Relaxed structures from a DFT study of Sn on Ga's site next to a vacancy of Ga in Ga2O3 (C2/m); on the Ga site with 4 O at a mean 1.84 Å and the Ga site with 4 O at a mean 1.84 Å

They can include metastable forms, forms that only their symmetry keeps from distorting, and reference structures, such as a clean host or a free molecule. Many lattices were held, and may come from another functional. Learned potentials proposed many of the starting structures, and made any amorphous part.

A supercell with the defect (66 Ga, 102 O and 1 Sn atoms, net moment 2 μB), relaxed in HSE06:
169
Lattice="-3.3507 -4.5598 -11.2842 -1.3888 -12.1593 5.641 -10.8679 6.0797 -5.6454" pbc="T T T"
Ga -13.523 -1.414 -15.284
O -13.08 -4.568 -13.497
O -13.093 -1.508 -13.5
O -13.017 1.515 -13.445
Ga -10.172 -0.003 -12.956
Ga -10.158 -3.049 -12.941
O -9.188 -1.517 -12.658
O -9.163 -4.56 -12.648
Ga -13.403 -3.05 -12.359
Ga -13.423 -6.092 -12.329
Ga -13.429 -0.045 -12.292
O -11.516 -6.074 -11.658
O -11.522 -3.032 -11.661
O -11.531 0.023 -11.671
O -5.397 -4.557 -11.473
O -13.555 -7.605 -10.926
O -7.475 -6.089 -10.913
O -13.577 -4.569 -10.929
O -7.478 -3.025 -10.914
O -13.573 -1.523 -10.917
Ga -11.699 -4.563 -10.252
Ga -11.744 -10.643 -10.234
Ga -11.692 -7.601 -10.248
Ga -11.685 -1.521 -10.235
Ga -11.686 1.521 -10.22
Ga -5.669 -6.084 -10.134
Ga -5.67 -3.034 -10.137
O -9.786 -7.608 -9.912
O -3.732 -6.036 -9.941
O -9.796 -4.556 -9.911
O -9.782 -1.505 -9.92
O -9.772 1.519 -9.928
Ga -8.794 -9.128 -9.631
Ga -8.819 -6.079 -9.626
Ga -8.817 -3.037 -9.621
Ga -8.775 0.004 -9.624
O -12.026 -12.161 -9.087
O -12.036 -9.124 -9.09
O -12.023 -6.079 -9.087
O -12.028 -3.038 -9.087
O -12.026 0.004 -9.082
O -11.993 3.064 -9.082
O -5.934 -7.625 -9.045
O -6.04 -4.558 -8.983
O -5.94 -1.494 -9.046
O -8.334 -12.155 -7.861
O -8.338 -9.125 -7.855
O -8.349 -6.081 -7.856
O -8.355 -3.027 -7.848
O -8.347 0.014 -7.844
Ga -5.423 -10.681 -7.304
Ga -11.553 -9.121 -7.328
Ga -5.427 -7.623 -7.288
Ga -11.554 -6.074 -7.324
Ga -5.444 -4.565 -7.271
Ga -11.559 -3.021 -7.319
Ga -5.438 -1.512 -7.286
Ga -11.559 0.045 -7.305
Ga -11.568 3.149 -7.293
O -4.46 -12.217 -7.024
O -10.579 -10.641 -7.019
O -4.448 -9.144 -7.004
O -10.581 -7.601 -7.013
O -4.444 -6.083 -7.023
O -10.583 -4.548 -7.01
O -4.447 -3.045 -7.019
O -10.589 -1.494 -7.022
O -10.593 1.58 -7.031
O -10.486 4.601 -6.987
Ga -8.66 -13.672 -6.695
Ga -8.661 -10.644 -6.695
Ga -8.659 -7.603 -6.703
Ga -8.663 -4.556 -6.7
Ga -8.677 -1.507 -6.689
Ga -8.688 1.534 -6.678
Ga -2.567 -3.008 -6.645
O -6.793 -13.68 -6.009
O -6.767 -10.648 -6.011
O -12.912 -9.137 -6.035
O -6.772 -7.604 -6.006
O -12.897 -6.092 -6.035
O -6.783 -4.558 -5.986
O -6.783 -1.52 -6.002
O -6.778 1.513 -6.007
O -8.829 -12.152 -5.282
O -8.824 -9.12 -5.288
O -8.823 -6.082 -5.304
O -2.709 -4.548 -5.254
O -8.835 -3.035 -5.283
O -2.695 -1.502 -5.253
O -8.84 0.008 -5.278
O -8.814 3.04 -5.28
Ga -6.919 -12.173 -4.611
Ga -6.93 -9.132 -4.601
Ga -13.039 -7.631 -4.643
Ga -6.943 -6.083 -4.59
Ga -6.947 -3.037 -4.587
Ga -6.946 0.004 -4.594
Ga -6.948 3.033 -4.594
O -5.122 -15.242 -4.299
O -5.014 -12.22 -4.258
O -5.018 -9.146 -4.268
O -11.159 -7.595 -4.27
O -5.023 -6.092 -4.28
O -11.162 -4.557 -4.266
O -5.026 -3.039 -4.277
O -11.159 -1.495 -4.285
O -5.028 0.001 -4.272
O -11.148 1.578 -4.266
Ga -4.04 -13.79 -3.995
Ga -4.048 -10.685 -3.983
Ga -10.168 -9.127 -4.003
Ga -4.048 -7.618 -3.971
Ga -10.162 -6.074 -4.019
Ga -4.052 -4.566 -3.965
Ga -10.179 -3.016 -4.002
Ga -4.054 -1.519 -3.961
Ga -10.184 0.042 -3.986
O -7.26 -10.653 -3.445
O -7.251 -7.613 -3.442
O -7.257 -4.559 -3.434
O -7.268 -1.515 -3.435
O -7.274 1.515 -3.429
O -9.567 -6.081 -2.307
O -3.614 -13.703 -2.207
O -3.582 -10.643 -2.207
O -9.668 -9.145 -2.243
O -3.579 -7.602 -2.202
O -3.585 -4.561 -2.202
O -9.673 -3.015 -2.244
O -3.572 -1.515 -2.198
O -3.582 1.521 -2.202
Ga -6.832 -10.644 -1.665
Ga -6.79 -7.603 -1.669
Ga -6.788 -4.561 -1.664
Ga -6.814 -1.511 -1.658
O -5.834 -12.159 -1.361
O -5.824 -9.134 -1.369
O -5.811 -6.084 -1.378
O -5.822 -3.032 -1.377
O -11.876 -4.602 -1.346
Ga -9.937 -7.605 -1.152
Ga -9.938 -4.556 -1.156
Ga -3.921 -12.16 -1.068
Ga -3.921 -9.119 -1.054
Ga -3.864 0.003 -1.054
Ga -3.908 -6.077 -1.037
Ga -3.915 -3.039 -1.041
O -2.034 -9.117 -0.372
O -8.13 -7.615 -0.375
O -2.03 -6.071 -0.36
O -8.132 -4.55 -0.377
O -2.052 -3.035 -0.363
Sn 0 0 0
O -10.21 -6.083 0.185
O -4.075 -10.663 0.382
O -4.085 -7.607 0.371
O -4.091 -4.566 0.369
Ga -2.178 -10.595 1.002
Ga -2.185 -4.547 1.041
Ga -2.204 -7.59 1.069
O -6.42 -9.123 1.368
O -6.445 -6.08 1.359
Ga -5.435 -10.637 1.667
Ga -5.45 -7.591 1.651
O -2.585 -12.155 2.158
O -2.514 -9.132 2.21
O -2.527 -6.071 2.207
Ga -2.085 -9.225 3.994
